| crystal | space group | case | method | remark | result |
|---|---|---|---|---|---|
| Sn2GeSiO8 | Cmm2 | - | WC | - | calculated minimum direct energy gap 1.368 eV |
| Cd5HgS6 | P1 | - | PET-OMat-S+D3(BJ) (machine-learned potential) | - | mean atomic volume 22 Å^3/atom |
| Al2B3As3Sb2 | Imm2 | at 4 GPa | MACE-MPA-0 (machine-learned potential) | doubtful: it relaxed to a cell whose proportions differ from the given one's by over 8% | mean atomic volume 18 Å^3/atom |
| PdNi2AgSn2 | Cmmm | - | optB88-vdW | - | calculated VBM–CBM gap 0.0 eV |